First-principles data

## InGa3Se2S2 (P3m1, no. 156), arsenic at the sulfur position (next to 3 Ga), 1 out of 8
PBE+D3(BJ) results
remark: doubtful: the moment doesn't fit the electron count, so bands are partly filled on this k-mesh
total spin magnetic moment of the cell: 0.556 Bohr magnetons
largest atomic spin magnetic moment: 0.069 Bohr magnetons

## Ba3SrNb2O9 (P-3m1, no. 164), titanium at the niobium position, 1 out of 4
PBE results
remark: doubtful: the moment doesn't fit the electron count, so bands are partly filled on this k-mesh
total spin magnetic moment of the cell: 0.892 Bohr magnetons
largest atomic spin magnetic moment: 0.125 Bohr magnetons

## SiGe5N8 (Pm), Al substituting for Ge (site 5 of 5), 1 in 10
r2SCAN results
total spin magnetic moment of the cell: 0.998 Bohr magnetons
largest atomic spin magnetic moment: 0.270 Bohr magnetons

## marcasite-type ruthenium diphosphide (Pnnm, no. 58), cobalt at the ruthenium position, x_Co = 25%
PBEsol results
total spin magnetic moment of the cell: 0.900 Bohr magnetons
largest atomic spin magnetic moment: 0.521 Bohr magnetons